NH adsorbed on IrSi(011) with Si termination (axes b < a < c), supercell area of 1.57 nm² / r²SCAN+rVV10//rev-vdW-DF2 (remark: not checked against measurements; the surface itself rearranges) / integral formation energy per adsorbate at 10.2 nm⁻², NH₃(g)/H₂(g) references 0.25 eV